According to RPBE, a single Cu adatom on Cu(100) with 25% of the surface-layer atoms replaced by Ir (remark: not checked against measurements; the adatom is partly embedded, or the surface buckles under it; probably depends on the cell's size; the added element's arrangement is assumed) has a barrier for exchange with a surface atom of 0.357 eV. At the r2SCAN+rVV10 level, the reaction P-O + H2S → P-SH + H-O of one molecule with one P-O bond in phosphosilicate glass with one P to eight Si (modelled as Si32P4O74) (at one 1.59 Å bond picked for a low transition state and for a low product, with the attacked P bonded to 4 O, and the leaving O to 1 P and 1 Si at an angle of 136° to the bond) (remark: the glass is a bond-switching model; other bonds change too; the highest of 2 saddles; rough, as the saddle's unstable mode wasn't resolved; a higher saddle may lie on the way) shows a zero-point correction to the transition-state energy (relative to the free gas and the empty glass) of 0.12 eV. According to harmonic transition-state theory on RPBE//rev-vdW-DF2, the loss of one H atom from adsorbed N₂H₄ to the Mo(321) surface, leaving NH₂NH* and H*, at a fluorine precoverage of 10.8 atoms per nm² (slab area 1.11 × 10⁻¹⁴ cm² per cell) (remark: the layer rearranges into a higher form than its reference, and a lower one may exist) has a log10 of the forward rate constant in s⁻¹ (200 °C) of 3.8, a log10 of the forward rate constant in s⁻¹ (300 °C) of 5.3 and a log10 of the forward rate constant in s⁻¹ (400 °C) of 6.3. At the r2SCAN on r2SCAN+rVV10 geometries level, intact adsorbed CO on surface-hydroxylated m-ZrO₂(1̄11) (4.5 OH_br/nm²) (adsorbate coverage of 0.75 per nm²) shows a shift of the vacuum level by the adsorbate (relative to the adsorbate-free surface) of -0.08 eV.